Computed values

| Crystal | Space group | Method | Remark | Enthalpy of mixing ΔH_mix from the Pm end members Ti₂Zr₂Se₇Te and Ti₂Mo₂Se₇Te [meV/atom] |
|---|---|---|---|---|
| MoSe₇TeTi₂Zr | Pm | MACE-MPA-0 (machine-learned potential) | doubtful: it includes the strain energy of another functional's geometry | 29.92 |